Li and Ti co-doped wurtzite AlN (4.17% and 8.33% of cation sites, respectively) (stress-free, one quasi-random Al42Ti4Li2N48 cell, single domain) was studied in r2SCAN+rVV10, where its clamped-ion term e33^(0) equals -0.52 C/m2, its e33 (internal-strain contribution) equals 2.16 C/m2 and its clamped-ion component C33 of the elastic tensor equals 440 GPa.

the dissociative (e,2e) reaction of gas-phase HfFCl2 leading to neutral HfFCl and the Cl⁺ ion was studied in ωB97M-V//ωB97X-D3(BJ) (remark: not checked against measurements), where its thermodynamic threshold (T = 0 K) equals 18.08 eV.

Within transition-state theory on optB88-vdW//r2SCAN+rVV10, the reaction Mo(cht)(CO)3 → Mo(cht)(CO)2* + CO* (Mo(cht)(CO)3 = tricarbonyl(cycloheptatriene)molybdenum) at a full inhibitor layer of butanethiol (bound by BuSH → C4H9S* + ½ H2; 5.9 per nm²), less one molecule per cell, on Mo (110), bare (1.54 nm² cell, gas at 10 Pa) (remark: not checked against measurements; a higher saddle may lie on the way; a spectator ligand has slipped on or left its metal; from a constrained structure, not a true saddle; other bonds change too; the inhibitors move aside, over an unknown barrier; the top may be a constrained point on the way into the layer; with estimated vibrations) is found to have a log10 of the rate constant of the reverse reaction in s⁻¹ at 250 °C of -6.5.

the reaction Ru(EtCp)2* → Ru(EtCp)* + (EtCp)* on Ru(0001) precovered with 0.6 (EtCp) per nm² (1.59 nm² cell) was studied in harmonic transition-state theory on optB88-vdW//rev-vdW-DF2 (remark: the same calculation in rev-vdW-DF2 missed its lab check on clean surfaces' barriers; DFT didn't follow the whole path; may be too fast, as any rise to the separated fragments isn't counted), where its decadic logarithm of the forward rate coefficient in s⁻¹ at 200 °C equals -1.0, its decadic logarithm of the forward rate coefficient in s⁻¹ at 300 °C equals 1.4 and its decadic logarithm of the forward rate coefficient in s⁻¹ at 400 °C equals 3.1.